AsLa₂Ni₂P (P-6m2) | r2SCAN | phonon-limited basal-plane resistivity at 300 K: 27.84 uOhm cm | phonon-induced electrical resistivity in the c direction at 300 K: 86.90 uOhm cm | electron-phonon coupling parameter: 0.209 | electron mean free path at 300 K: 8.464 nm